| Crystal | Space group | lab value | Theory | Result |
|---|---|---|---|---|
| NbNaS₂ | #194 | - | DFT (r2SCAN) | density 4.20 g/cc; energy relative to the most stable decomposition products 6 meV atom⁻¹; E_coh per atom 4.78 eV/atom |
| V2CoB6 | R-3m | - | DFT (PBE) | density 5.34 g/cc; energy relative to the most stable decomposition products 148 meV atom⁻¹; E_coh per atom 6.37 eV/atom; N(EF) 0.52 per eV per atom |
| ScBa₂KS₄ | #65 | - | r²SCAN+rVV10 | density 3.59 g/cc; energy relative to the most stable decomposition products 99 meV atom⁻¹; E_coh per atom 4.89 eV/atom |
| quadruple perovskite Ru₄Cu₃NdO₁₂ | - | - | DFT (r2SCAN) | density 7.46 g/cc; energy relative to the most stable decomposition products 12 meV atom⁻¹; N(EF) 0.37 per eV per atom |
| tetragonal MnCuAs | P4/nmm | - | DFT (r2SCAN) | density 7.11 g/cc; energy relative to the most stable decomposition products 131 meV atom⁻¹; E_coh per atom 3.50 eV/atom; N(EF) 0.47 per eV per atom |
| Sr3NiNb2O9 | P-3m1 | - | r²SCAN+U | density 5.64 g/cc; energy relative to the most stable decomposition products -26 meV atom⁻¹ |
| C₄H₆S₄ | #2 | - | r²SCAN+rVV10 | density 1.69 g/cc; energy relative to the most stable decomposition products 166 meV atom⁻¹; E_coh per atom 4.05 eV/atom |
| Ag2Fe3O2F7 | Ima2 | - | r²SCAN+U | density 5.10 g/cc; energy relative to the most stable decomposition products 62 meV atom⁻¹ |
| In₂AgLiTe₄ | #7 | - | DFT (r2SCAN) | density 5.25 g/cc; energy relative to the most stable decomposition products 4 meV atom⁻¹; E_coh per atom 2.87 eV/atom |
| CaOHCl | #186 | - | DFT (r2SCAN) | density 2.42 g/cc; energy relative to the most stable decomposition products -62 meV atom⁻¹; E_coh per atom 4.49 eV/atom |
| GaYCs₂Br₆ | #225 | - | r²SCAN+rVV10 | density 4.01 g/cc; energy relative to the most stable decomposition products 60 meV atom⁻¹; E_coh per atom 3.60 eV/atom |
| CoMnGe | #186 | - | DFT (r2SCAN) | density 8.05 g/cc; energy relative to the most stable decomposition products 66 meV atom⁻¹; E_coh per atom 4.12 eV/atom; N(EF) 0.35 per eV per atom |
| BeYbO₂ | #14 | - | DFT (r2SCAN) | density 7.77 g/cc; energy relative to the most stable decomposition products 159 meV atom⁻¹; E_coh per atom 5.79 eV/atom |
| Pb2FeSbO6 | Amm2 | - | r²SCAN+U | density 8.76 g/cc; energy relative to the most stable decomposition products 85 meV atom⁻¹ |
| Lu₂TeO₆ | #19 | - | DFT (r2SCAN) | density 8.38 g/cc; energy relative to the most stable decomposition products -83 meV atom⁻¹; E_coh per atom 5.86 eV/atom |
| trirutile CoSb₂O₆ | - | - | r²SCAN+U | density 6.50 g/cc; energy relative to the most stable decomposition products -136 meV atom⁻¹ |
| Sn2(BF4)F3 | C2/m | - | r²SCAN+rVV10 | density 4.26 g/cc; energy relative to the most stable decomposition products 7 meV atom⁻¹; E_coh per atom 4.67 eV/atom |
| Rh₄Eu₄La₃Te₅ | #166 | - | DFT (PBE) | density 7.25 g/cc; energy relative to the most stable decomposition products 57 meV atom⁻¹; E_coh per atom 4.71 eV/atom; N(EF) 0.95 per eV per atom |
| Y2Ti2O5S2 | I4/mmm | - | DFT (PBE) | density 4.19 g/cc; energy relative to the most stable decomposition products -30 meV atom⁻¹; E_coh per atom 6.61 eV/atom |
| ZnCeAsN | #166 | - | DFT (r2SCAN) | density 6.72 g/cc; energy relative to the most stable decomposition products -120 meV atom⁻¹; E_coh per atom 4.42 eV/atom |
| Al₂InAu₂ | #194 | - | DFT (r2SCAN) | density 9.45 g/cc; energy relative to the most stable decomposition products 14 meV atom⁻¹; E_coh per atom 3.67 eV/atom; N(EF) 0.37 per eV per atom |
| YSi | #62 | YSi (Cmcm): density 4.515 g/cm³ (X-ray) | DFT (r2SCAN) | density 4.48 g/cc; energy relative to the most stable decomposition products -78 meV atom⁻¹; E_coh per atom 5.30 eV/atom; N(EF) 0.45 per eV per atom |
| cubic Ti₃Sb | - | - | DFT (r2SCAN) | density 6.17 g/cc; energy relative to the most stable decomposition products -35 meV atom⁻¹; E_coh per atom 4.59 eV/atom; N(EF) 0.64 per eV per atom |
| CaB₂C₂ | #140 | - | DFT (r2SCAN) | density 2.68 g/cc; energy relative to the most stable decomposition products 11 meV atom⁻¹; E_coh per atom 6.36 eV/atom |
| Be₂SrSi₂ | #139 | - | DFT (PBE) | density 3.31 g/cc; energy relative to the most stable decomposition products 34 meV atom⁻¹; E_coh per atom 3.82 eV/atom; N(EF) 0.20 per eV per atom |
| MnCr | #221 | - | DFT (r2SCAN) | density 6.30 g/cc; energy relative to the most stable decomposition products 23 meV atom⁻¹; E_coh per atom 3.34 eV/atom; N(EF) 0.66 per eV per atom |
| NaF | Cmcm | NaF (Fm-3m): cohesive energy 3.944 eV per atom; NaF (NaCl structure, Fm-3m): density 2.802 g/cm³ | DFT (r2SCAN) | density 2.87 g/cc; energy relative to the most stable decomposition products 92 meV atom⁻¹; E_coh per atom 3.84 eV/atom |
| AgV3Se6 | P-31m | - | r²SCAN+rVV10 | density 5.79 g/cc; energy relative to the most stable decomposition products 46 meV atom⁻¹; E_coh per atom 4.16 eV/atom; N(EF) 0.38 per eV per atom |
| TiCu₂K₂Se₄ | #132 | - | DFT (PBE) | density 4.15 g/cc; energy relative to the most stable decomposition products -78 meV atom⁻¹; E_coh per atom 3.69 eV/atom |
| BaCuF4 | Cmc21 | - | DFT (r2SCAN) | density 5.34 g/cc; energy relative to the most stable decomposition products 0 meV atom⁻¹; E_coh per atom 4.61 eV/atom |
| K3VO4 | Pmn21 | - | DFT (r2SCAN) | density 2.40 g/cc; energy relative to the most stable decomposition products 45 meV atom⁻¹; E_coh per atom 4.65 eV/atom |
| Bi₂Sr | #63 | - | DFT (r2SCAN) | density 8.20 g/cc; energy relative to the most stable decomposition products 8 meV atom⁻¹; E_coh per atom 2.82 eV/atom; N(EF) 0.29 per eV per atom |